| formula | space group | method | electrons per atom (filled shells, O 2p) | band centre from the valence band top (filled shells, O 2p) [eV] |
|---|---|---|---|---|
| monoclinic SbBO3 | Cc, monoclinic | r2SCAN+rVV10 | 5.0 | -3.61 |